First-principles data

As measured, K2SrP4O12 (I-4) has a density of 2.838 g/cm³ (tetragonal, X-ray diffraction). According to HSE06 hybrid DFT, K2SrP4O12 (space group I-4, tetragonal) has a calculated smallest direct band-gap energy Eg,dir of 7.62 eV, a ρ of 2.75 g/cm3 and an energy above the convex hull of competing phases of -11 meV/atom.
According to r2SCAN meta-GGA, the Mn-Co-Ga compound MnCo2Ga5 (space group P4_2/mmc, tetragonal) has a maximum local moment m_max of 3.73 Bohr magnetons, a Js of 0.62 T, a magnitude of the spin polarization at the Fermi level of 28 % and an energy gain of the FM state over the most stable alternative spin configuration of 12 meV per magnetic atom.